Calculated properties

crystal  space group  functional  remark  shear modulus (Hill average) [GPa]  Young's modulus (Hill average) [GPa]  elastic constant C11 [GPa]  elastic constant C12 [GPa]  elastic constant C13 [GPa]  elastic constant C33 [GPa]
Mn<sub>3</sub>Au<sub>4</sub>  I4/mmm  PET-OMat-S (machine-learned potential)  not the ground state  23.92  66.46  97.89  96.79  92.44  168.8